Simulation summary

trigonal NbPdAs₈ (space group P3̄1c)
functional: r2SCAN+rVV10
crystallographic density D_x: 6.94 g/cm³
ΔE vs. competing phases: 57 meV/atom
cohesive energy: 3.81 eV atom⁻¹
DOS at E_F: 0.27 per eV per atom

orthorhombic Co₂ZnGa₄Ge (021) (space group Cmm2), spin-unpolarized
functional: r2SCAN+rVV10
surface formation energy: 1.29 J m⁻²

orthorhombic Ca₃MgSe₄ (space group Cmmm)
functional: the study of doping limits (r2SCAN+rVV10, against HSE06's band edges)
p-type doping limit relative to the valence band maximum: -0.30 eV
n-type Fermi-level pinning position below the conduction band edge: 0.15 eV
larger of the n-type and p-type doping limits: 0.15 eV

hexagonal zinc(II) sulfide (ZnS) (space group P6₃mc)
functional: DFT (r2SCAN)
hydrogenic donor binding energy: 39.1 meV
effective Bohr radius of a hydrogenic donor: 21.6 angstrom
effective static dielectric constant seen by a point charge: 8.5

orthorhombic strontium thioaluminate (SrAl₂S₄) (space group Fddd)
functional: r2SCAN+U ΔSCF, scaled to measurement
energy of the first 4f→5d absorption band of Ce³⁺: 3.10 eV
5d-to-4f radiative transition energy of trivalent cerium: 3.01 eV

cubic Li₂Au₃ (space group P4₁32)
functional: DFT (r2SCAN)
incompressibility: 90 GPa

cubic ThTe₃O₈ (space group Ia3̄)
functional: hybrid DFT (HSE06)
theoretical minimum direct band gap: 5.36 eV
crystallographic density D_x: 5.66 g/cm³
ΔE vs. competing phases: 46 meV/atom

trigonal TiMo₅HTe₈ (space group P3₁)
functional: DFT (r2SCAN)
crystallographic density D_x: 6.93 g/cm³
ΔE vs. competing phases: 25 meV/atom
cohesive energy: 3.91 eV atom⁻¹
DOS at E_F: 0.53 per eV per atom